According to GLLB-SC, SnSSe (space group Cc) (uniaxial strain ∥ [010]: -0.8%) has a theoretical minimum direct band gap of 2.881 eV.